{"formula": "CrPt4Ni3", "sg": "I4/mmm", "case": "-1.2% uniaxial strain along [001]", "xc": "HISS", "net magnetic moment μ [μB/atom]": 0.96}
{"formula": "La2MnPt3As4", "sg": "P-4m2", "case": "spins alternating (100) planes", "xc": "DFT (PBEsol)", "net magnetic moment μ [μB/atom]": 0.00}
{"formula": "CoNi", "sg": "Pmma", "xc": "DFT (r2SCAN)", "net magnetic moment μ [μB/atom]": 1.32, "experimental value": "CoNi (Fm-3m): saturation moment per atom 1.2 μB (extrapolated to 0 K and infinite field, magnetic induction)"}
{"formula": "VCu3", "sg": "P6_3/mmc", "xc": "DFT (r2SCAN)", "net magnetic moment μ [μB/atom]": 0.00}
{"formula": "Cr2OTeCl2", "sg": "Pmmn", "case": "P = 1 GPa", "xc": "v2-sregTM", "net magnetic moment μ [μB/atom]": 1.08}
{"formula": "FeIrPt6", "sg": "I4/mmm", "case": "biaxial ε∥ = +2%, (001) plane", "xc": "DFT (r2SCAN)", "net magnetic moment μ [μB/atom]": 0.62}
{"formula": "WVSTe3", "sg": "P3m1", "case": "at the lattice parameters of WMoSTe3", "xc": "SCAN", "net magnetic moment μ [μB/atom]": 0.16}
{"formula": "Mn3Si", "sg": "Pm-3n", "xc": "PBEsol+SOC", "net magnetic moment μ [μB/atom]": 0.42}
{"formula": "RbMnC3N3", "sg": "Fm-3m", "xc": "PBEsol+SOC", "net magnetic moment μ [μB/atom]": 0.12}
{"formula": "FeCu2Au", "sg": "R-3m", "xc": "optPBE-vdW", "net magnetic moment μ [μB/atom]": 0.69}
{"formula": "H4FeO2Br2", "sg": "C2/m", "case": "parallel spins", "xc": "hybrid DFT (HSE06)", "net magnetic moment μ [μB/atom]": 0.44}
{"formula": "V2MoTe6", "sg": "P-6m2", "xc": "TASK", "net magnetic moment μ [μB/atom]": 0.22}